First-principles data

Formula  Symmetry  System  Theory  Remark  Result
Mg₂BN₂Cl  No. 187  face: (0 0 1)  r²SCAN+rVV10  with most of the surface rearranged  share of the equilibrium shape on {0001} 49 %
MnAs₃  No. 204  -  r2SCAN meta-GGA  -  bulk modulus 36 GPa
HeCaSc4Ru6As6  R3m  no spin  r2SCAN meta-GGA  -  volume 16.3 Å³ per atom
RbHfAsS  Pmmn  -  r2SCAN meta-GGA  -  magnetic moment 0.00 μB per atom